Computed values

## monoclinic AsS₂ (C2/m)
HSE06+D3(BJ) results
wavenumber of the lowest-lying optical phonon at the Brillouin zone centre (negative if imaginary): -125.5 cm^-1

## trigonal VTiI₆ (P3̄1m)
rVV10 results
remark: not the ground state
wavenumber of the lowest-lying optical phonon at the Brillouin zone centre (negative if imaginary): 42.58 cm^-1

## rhombohedral Al₂CuNiPt₂ (R3m), +6.75% shear deformation between [11̄00] and [112̄0]
r2SCAN meta-GGA results
wavenumber of the lowest-lying optical phonon at the Brillouin zone centre (negative if imaginary): 62.14 cm^-1

## trigonal Al₂SrGe₂O₈ (P3̄)
r2SCAN meta-GGA results
wavenumber of the lowest-lying optical phonon at the Brillouin zone centre (negative if imaginary): 87.31 cm^-1

## TiZn2Si (P4/mmm), -2% biaxial strain in the (001) plane
MACE-MPA-0 (machine-learned potential) results
wavenumber of the lowest-lying optical phonon at the Brillouin zone centre (negative if imaginary): 138.1 cm^-1

## trigonal SnLaSbSe₆ (P312)
r2SCAN meta-GGA results
wavenumber of the lowest-lying optical phonon at the Brillouin zone centre (negative if imaginary): 42.64 cm^-1

## Pt3Zn2Sb (P-3m1)
HSE06 hybrid DFT results
remark: doubtful: it relaxed to a cell whose proportions differ from the given one's by over 8%
wavenumber of the lowest-lying optical phonon at the Brillouin zone centre (negative if imaginary): 48.99 cm^-1

## tetragonal Bi₂Mg₂Sr (I4/mmm)
DFT (PBEsol) results
wavenumber of the lowest-lying optical phonon at the Brillouin zone centre (negative if imaginary): 56.69 cm^-1

## tetragonal RhIrBaC₂ (I4̄m2)
DFT (PBEsol) results
wavenumber of the lowest-lying optical phonon at the Brillouin zone centre (negative if imaginary): 54.56 cm^-1
ρ_ab (phonon-limited, 300 K): 28.96 uOhm cm
c-axis ρ_e-ph at 300 K: 23.90 uOhm cm
dimensionless electron–phonon coupling λ_el-ph: 0.262
average distance an electron travels between collisions at 300 K: 10.81 nm

## hexagonal SrLiAs (P6̄m2)
DFT-LDA results
wavenumber of the lowest-lying optical phonon at the Brillouin zone centre (negative if imaginary): 99.12 cm^-1

## wolframite WNiO₄, -1.5% biaxial strain parallel to (100)
SevenNet-l3i5 (machine-learned potential) results
remark: not the ground state
wavenumber of the lowest-lying optical phonon at the Brillouin zone centre (negative if imaginary): 96.07 cm^-1

## monoclinic HfCu₂Se₃ (C2/m)
r2SCAN meta-GGA results
wavenumber of the lowest-lying optical phonon at the Brillouin zone centre (negative if imaginary): 42.46 cm^-1
orientation-averaged phonon thermal conductivity at 300 K: 1.485 W m⁻¹ K⁻¹
lattice thermal conductivity (κ_xx + κ_yy + κ_zz)/3 at 300 K with one isotope per element: 1.488 W m⁻¹ K⁻¹

## rhombohedral AlZn₂Y₄Li (R3̄m)
DFT (PBEsol) results
wavenumber of the lowest-lying optical phonon at the Brillouin zone centre (negative if imaginary): 80.29 cm^-1
ρ_ab (phonon-limited, 300 K): 92.27 uOhm cm
c-axis ρ_e-ph at 300 K: 100.6 uOhm cm
dimensionless electron–phonon coupling λ_el-ph: 0.447
average distance an electron travels between collisions at 300 K: 2.272 nm

## rhombohedral HgCd₂Mg₂Te₅ (R3m), -1.2% biaxial strain parallel to (0001)
PET-OMat-S (machine-learned potential) results
wavenumber of the lowest-lying optical phonon at the Brillouin zone centre (negative if imaginary): 17.05 cm^-1

## monoclinic AlAgMgTe₃ (Cm)
DFT (PBEsol) results
wavenumber of the lowest-lying optical phonon at the Brillouin zone centre (negative if imaginary): 31.40 cm^-1

## LaPd2Au (R-3m)
DFT (PBEsol) results
wavenumber of the lowest-lying optical phonon at the Brillouin zone centre (negative if imaginary): 45.73 cm^-1
ρ_ab (phonon-limited, 300 K): 15.44 uOhm cm
c-axis ρ_e-ph at 300 K: 44.93 uOhm cm
dimensionless electron–phonon coupling λ_el-ph: 0.385
average distance an electron travels between collisions at 300 K: 7.376 nm

## rhombohedral NdCsO₂ (R3̄m), at a pressure of 2 GPa
DFT (PBEsol) results
wavenumber of the lowest-lying optical phonon at the Brillouin zone centre (negative if imaginary): 50.87 cm^-1

## elpasolite ScAgCs₂Br₆
r2SCAN meta-GGA results
wavenumber of the lowest-lying optical phonon at the Brillouin zone centre (negative if imaginary): 22.71 cm^-1

## YNbO4 (Cmc21)
HSE06 hybrid DFT results
wavenumber of the lowest-lying optical phonon at the Brillouin zone centre (negative if imaginary): 83.51 cm^-1

## Cu2Si (R-3m)
DFT (PBEsol) results
wavenumber of the lowest-lying optical phonon at the Brillouin zone centre (negative if imaginary): 64.87 cm^-1
ρ_ab (phonon-limited, 300 K): 10.00 uOhm cm
c-axis ρ_e-ph at 300 K: 13.41 uOhm cm
dimensionless electron–phonon coupling λ_el-ph: 0.453
average distance an electron travels between collisions at 300 K: 9.292 nm

## trigonal SnPtTe₃S (P3m1), uniaxial [112̄0] strain of +1%, laterally clamped
rVV10 results
wavenumber of the lowest-lying optical phonon at the Brillouin zone centre (negative if imaginary): 30.68 cm^-1

## orthorhombic TaKO₃ (Cmmm)
r2SCAN meta-GGA results
remark: doubtful: two programs disagree under PBEsol
wavenumber of the lowest-lying optical phonon at the Brillouin zone centre (negative if imaginary): 40.98 cm^-1

## tetragonal Cu₂Te (P4₃2₁2)
DFT (PBEsol) results
wavenumber of the lowest-lying optical phonon at the Brillouin zone centre (negative if imaginary): 20.00 cm^-1

## hexagonal TiTe₂ (P6₃mc), (0001) in-plane biaxial strain of +4.5%, no out-of-plane cell relaxation
r²SCAN+D3(BJ) results
wavenumber of the lowest-lying optical phonon at the Brillouin zone centre (negative if imaginary): 16.12 cm^-1

## rhombohedral ZrMnF₆ (R3̄), keeping the MnVF₆ lattice
DFT (PBEsol) results
wavenumber of the lowest-lying optical phonon at the Brillouin zone centre (negative if imaginary): 93.19 cm^-1

## trigonal PtZrS₃Te (P3m1), +1% biaxial strain parallel to (0001)
r²SCAN+D3(BJ) results
wavenumber of the lowest-lying optical phonon at the Brillouin zone centre (negative if imaginary): 28.43 cm^-1

## monoclinic GaAlY₆Se₄ (C2/m)
r2SCAN meta-GGA results
wavenumber of the lowest-lying optical phonon at the Brillouin zone centre (negative if imaginary): 87.03 cm^-1

## AlB3N4 (P-4m2)
HSE06 hybrid DFT results
wavenumber of the lowest-lying optical phonon at the Brillouin zone centre (negative if imaginary): 292.1 cm^-1

## tetragonal GaAs (P4/nmm)
rVV10 results
wavenumber of the lowest-lying optical phonon at the Brillouin zone centre (negative if imaginary): 61.80 cm^-1

## rhombohedral MoVTa₂C₄ (R3m)
SevenNet-l3i5 (machine-learned potential) results
wavenumber of the lowest-lying optical phonon at the Brillouin zone centre (negative if imaginary): 42.06 cm^-1

## tetragonal TaPb₂O₄ (I4/mmm), at a pressure of 2 GPa
r2SCAN meta-GGA results
wavenumber of the lowest-lying optical phonon at the Brillouin zone centre (negative if imaginary): -31.48 cm^-1

## tetragonal InAu₅F₈ (I4̄), keeping the Ag₅InF₈ lattice
r2SCAN meta-GGA results
wavenumber of the lowest-lying optical phonon at the Brillouin zone centre (negative if imaginary): 17.30 cm^-1